{"formula": "Pd3Au8", "sg": "C2/m, no. 12", "xc": "vdW-DF2", "density of electronic states g(E) within roughly 0.4 eV on either side of the Fermi level [states/eV per atom]": 0.300}
{"formula": "MnSbS2Br", "sg": "C2/m, no. 12", "case": "Cr-for-Mn substitution (CrMn) (next to 4 Br and 2 S), 16.7% Cr doping", "xc": "DFT-r2SCAN", "unit-cell edge length a [Å]": 12.71, "b-axis lattice constant [Å]": 3.862, "lattice parameter c [Å]": 9.486, "average bond length at the dopant site (6 nearest neighbors) [Å]": 2.616, "ΔV_atom/V_atom [%]": -1.280}